anatase titania, Br<sub>O</sub> by DD-RSH-CAM -> Br–O nearest-neighbour bond length for charge +5 1.93 angstrom, magnitude of the Br displacement from its lattice site for defect charge +5 2.72 angstrom